DFT results

Ca3Co4Ga2 (C2/m), (001)-oriented surface, 7.7 Å film | r2SCAN | surface energy: 1.05 J/m²